orthorhombic PuHgCsSe₃ in #63 / r2SCAN+rVV10 / electric field gradient Vzz at Hg: -19.5 ×10²¹ V/m² / EFG asymmetry parameter η at the Hg site: 0.24